First-principles data

* Ru3Al2B2 (Cmmm): PET-MAD-S 1.6 (machine-learned potential) formation enthalpy -0.52 eV atom⁻¹
* RbKLi2Se2 (P4mm), neutral K-on-Rb antisite, 48-atom cell, from the pure elements: SCAN (remark: doubtful: it includes the strain energy of another functional's geometry) defect formation enthalpy ΔH_f -0.08 eV
* Ru2Ni3Cu2 (R3m), Ag substituting for Cu (next to 6 Cu and 6 Ni), 12.5% Ag: DFT (r2SCAN) length of lattice vector a 2.599 angstrom, c-axis length 43.44 angstrom, mean dopant–neighbour distance over the 12 closest atoms 2.593 angstrom, atomic volume change ΔΩ/Ω_0 1.578 %
* TaMo(110) surface (I4/mmm), 14.4 Å slab: DFT (r2SCAN) average distance from each atom to its closest neighbor 2.712 angstrom, film thickness measured between the outermost atomic centers 12.65 angstrom, shortest interatomic distance d_min 2.558 angstrom
* LaPdZn (P31m), Y_La, sublattice concentration 1/9: MACE-MPA-0 (machine-learned potential) energy of substitution -0.06 eV
* NbWS2Te2 (Cm), freestanding sheet, N = 2 layers: HSE06+D3(BJ) (remark: doubtful) work function 5.16 eV
* AcTlSe2 (R-3m), (10-10) surface, 13.0 Å film: BEEF-vdW (remark: doubtful: it includes the strain energy of another functional's geometry) surface energy 0.65 J m⁻²
* RuTlTeO6 (P312), neutral Cu_i, 27-atom host supercell, chemical potentials taken from the elemental phases: DFT (r2SCAN) (remark: doubtful: it includes the strain energy of another functional's geometry) defect formation enthalpy ΔH_f 0.77 eV
* MoPt6Ni5 (Immm): EAM (force field) min. optical phonon freq. at Γ (imag. as negative) 53.95 cm⁻¹
* V6AlGe (Pm-3), As substituting for Ge, 1 in 4: hybrid DFT (HSE06) mean density of states in a window of roughly ±0.4 eV centred on E_F 0.631 states/eV per atom, degree of spin polarisation around E_F -34.19 %, net spin magnetisation per cell 11.01 μB, maximum local spin moment 0.920 μB
* Ru5Pt4(110) surface (I4/mmm), 11.5 Å slab: optB88-vdW mean density of states in a window of roughly ±0.2 eV centred on E_F 1.070 states/eV per atom
* ordered Mg1.5Zn0.5SnO4 (Imm2), neutral V_Sn, 28 atoms per supercell: DFT (r2SCAN) theoretical widest DOS gap near the Fermi level E_F 2.022 eV, theoretical energy gap between occupied and unoccupied states 0.000 eV